InGaZnO4 (amorphous, low density, 4.75 g/cm³), 15 O atoms (those within 4 Å of the defect) at an O vacancy holding two H (charge 0; as two H on metals; the missing O was bonded to 1 In and 3 Zn; nearest metals Zn at 1.9 Å, In at 2.0 Å, Zn at 2.1 Å, Zn at 2.9 Å and Zn at 3.1 Å) by r2SCAN (remark: not checked against measurements; a learned potential made the glass) => mean O 1s binding energy shift in the initial-state approximation, relative to the same atoms without the defect -0.06 eV